Computed values

| compound | symmetry | case | observed | theory | computed bandgap [eV] |
|---|---|---|---|---|---|
| Ti₂AlO₄ | Fd3̄m | P = 3 GPa | - | PBE | 0.00 |
| RbMgBO3 | P63/mmc | - | - | PBEsol | 4.09 |
| CuSn4 | Ccce | -1% biaxial strain in the (001) plane | - | LDA | 0.00 |
| cubic K₂PtBr₆ | - | +3% biaxial strain parallel to (001) | - | GW (G0W0 from PBE) | 2.49 |
| Bi₂S₃ | - | sheet, biaxial strain ε∥ = +1.2% | - | HSE06@PBE | 1.59 |
| Rb₆AuCuO₂ | P6̄m2 | +2.4% biaxial strain parallel to (0001) | - | PBE+D4 | 0.94 |
| Cu₂CdGeO₄ | I4mm | lattice fixed to that of Cu₂CdSnO₄ | - | r2SCAN | 0.00 |
| ordered Ge₁.₅Si₁.₅N₄ | R3 | -3.6% biaxial strain parallel to (0001) | - | r2SCAN | 3.76 |
| Ta₂NbCN₂ | Pm | lattice fixed to that of Ta₂VCN₂ | - | PBEsol | 0.00 |
| In₃AsSb₂ | I4̄m2 | - | - | PBE | 0.00 |
| HfO2 | P42/nmc | - | HfO2 (phase not stated): band gap 5.6 eV | HSE06 | 6.33 |
| GeC | P6₃/mmc | - | - | r2SCAN+D3(BJ) | 1.09 |
| Mg2SiO4 | P63mc | - | Mg2SiO4 (forsterite, Pnma): band gap 8.7 eV (300 K, normal-incidence specular reflectance) | HSE06 | 4.41 |
| La₅YO₉ | Cm | - | - | HSE06@PBE | 5.64 |
| Cd₃SiO₅ | P4/nmm | - | - | HSE06@PBE | 2.34 |
| Al₂Cu | P3̄m1 | +2.4% biaxial strain parallel to (0001) | unstrained Al2Cu (Al2Cu type, I4/mcm): band gap 0 eV (a metal, no gap) | PBE | 0.00 |